Simulation summary

CoTa2B2 [Immm, orthorhombic] | r2SCAN | net magnetic moment μ 0.00 μ_B/atom